Task: estimate the r2SCAN+rVV10 result for a P-on-Se substitution in ordered Mg$_{0.5}$Cd$_{0.5}$Se (P$\bar{4}$m2, no. 115) (1 in 16).
Answer: net μ$_{spin}$ per cell 1 Bohr magnetons and maximum atom-resolved spin moment 0.293 Bohr magnetons

Task: estimate the r²SCAN result for a neutral Na antisite on the Sr site in PbSrNa$_{2}$Cl$_{6}$ (R3, no. 146) (40-atom cell).
Answer: net μ$_{spin}$ per cell 1 Bohr magnetons and maximum atom-resolved spin moment 0.078 Bohr magnetons

Q: What does mBEEF give for a neutral missing O atom (site 1 of 5) in BiCoAsO$_{5}$ (P$\bar{1}$, no. 2) (32-atom cell)?
A: The net μ$_{spin}$ per cell is 12 Bohr magnetons and the maximum atom-resolved spin moment is 2.691 Bohr magnetons.

Q: What does r²SCAN give for a Cu-on-Si substitution in Mg$_{2}$SiO$_{4}$ (P$\bar{3}$m1, no. 164) (1 in 6)?
A: The net μ$_{spin}$ per cell is 3 Bohr magnetons and the maximum atom-resolved spin moment is 1.040 Bohr magnetons.

Task: estimate the MS1 result for Os$_{3}$Ag$_{3}$K$_{3}$I$_{2}$Cl$_{16}$ (P1, no. 1) (close pair).
Answer: net μ$_{spin}$ per cell 6 Bohr magnetons and maximum atom-resolved spin moment 1.362 Bohr magnetons

Q: What does r2SCAN+D3(BJ) give for a Sb-on-Te substitution (next to 1 Ga and 2 In) in a sheet of Ga$_{4}$In$_{2}$Te$_{3}$S$_{3}$ (16.7% Sb) (remark: doubtful)?
A: The net μ$_{spin}$ per cell is 0.333 Bohr magnetons and the maximum atom-resolved spin moment is 0.046 Bohr magnetons.

Q: What does r2SCAN+rVV10 give for Hf substituting for Bi in SrAgBiSe3 (P21/m) (1 in 4) (remark: doubtful: the moment doesn't fit the electron count, so bands are partly filled on this k-mesh)?
A: The net μ$_{spin}$ per cell is 0.556 Bohr magnetons and the maximum atom-resolved spin moment is 0.233 Bohr magnetons.

Q: What does r2SCAN+rVV10 give for Ir substituting for Cu in spinel GeCu2O4 (I41/amd) (1 in 8)?
A: The net μ$_{spin}$ per cell is 0.000 Bohr magnetons and the maximum atom-resolved spin moment is 0.686 Bohr magnetons.

Task: estimate the HSE03 result for a neutral missing O atom (6-fold site) in Fe$_{3}$Sr$_{2}$O$_{3}$S$_{2}$ (Pbam, no. 55) (40-atom cell).
Answer: net μ$_{spin}$ per cell 46 Bohr magnetons and maximum atom-resolved spin moment 3.439 Bohr magnetons

Q: What does r²SCAN give for a neutral Co antisite on the Sb site (9-fold site) in Co$_{5}$Nb$_{4}$Sb$_{5}$ (I$\bar{4}$, no. 82) (28-atom cell)?
A: The net μ$_{spin}$ per cell is 4 Bohr magnetons and the maximum atom-resolved spin moment is 2.238 Bohr magnetons.

Task: estimate the vdW-DF-cx result for a neutral missing Cl atom in LiCl (P6$_{3}$/mmc, no. 194) (48-atom cell).
Answer: net μ$_{spin}$ per cell 1 Bohr magnetons and maximum atom-resolved spin moment 0.120 Bohr magnetons

Q: What does r²SCAN give for an As-on-O substitution (site 2 of 7) in β-V$_{2}$Mg$_{2}$O$_{7}$ (3.57% As)?
A: The net μ$_{spin}$ per cell is 3 Bohr magnetons and the maximum atom-resolved spin moment is 0.992 Bohr magnetons.

Task: estimate the SCAN+rVV10 result for a neutral B interstitial in Sr$_{4}$NaB$_{3}$N$_{6}$ (Im$\bar{3}$m, no. 229) (28-atom cell).
Answer: net μ$_{spin}$ per cell 1 Bohr magnetons and maximum atom-resolved spin moment 0.107 Bohr magnetons

Task: estimate the PBEsol+SOC result for a vanadium-on-Si substitution in CdI2-type SiS$_{2}$ (1 in 9).
Answer: net μ$_{spin}$ per cell 0.999 Bohr magnetons, maximum atom-resolved spin moment 0.943 Bohr magnetons and largest orbital moment magnitude on any atom 0.066 Bohr magnetons

Q: What does r²SCAN give for In substituting for Zn (site 1 of 2) in Mg4Zn3O7 (R-3m) (11.1% In) (remark: doubtful)?
A: The net μ$_{spin}$ per cell is 0.320 Bohr magnetons and the maximum atom-resolved spin moment is 0.024 Bohr magnetons.

Q: What does MS1 give for an Y-on-Ba substitution (8-fold site) in Ni$_{5}$Ba$_{6}$O$_{15}$ (R32, no. 155) (1 in 6)?
A: The net μ$_{spin}$ per cell is 3 Bohr magnetons and the maximum atom-resolved spin moment is 0.865 Bohr magnetons.